a single Cu adatom at an Sn-substituted A-type step of Cu(111), with every second edge atom replaced by Sn was studied in transition-state theory on r²SCAN+rVV10 (remark: this method missed its lab check on barriers; the adatom is metastable, as it's lower once it enters or rearranges the surface; the added element's arrangement is assumed), where its per-path rate constant for interlayer hopping down the step at 25 °C equals 58 s⁻¹, its per-path rate constant for interlayer hopping down the step at 100 °C equals 8100 s⁻¹, its per-path rate constant for interlayer hopping down the step at 250 °C equals 2.3e+06 s⁻¹ and its per-path rate constant for interlayer hopping down the step at 400 °C equals 5.2e+07 s⁻¹.